1. GeLiSbTe3 in #156: r²SCAN+rVV10 mean atoms-in-molecules (AIM) charge on Li 0.89 e, mean atoms-in-molecules (AIM) charge on Ge 0.46 e, mean atoms-in-molecules (AIM) charge on Sb 0.66 e, mean atoms-in-molecules (AIM) charge on Te -0.67 e
2. CaF6Ge in #149: r²SCAN shifted to the HSE06 gap n(E ⊥ c) at 589 nm 1.41, refractive index n_c at 589 nm 1.42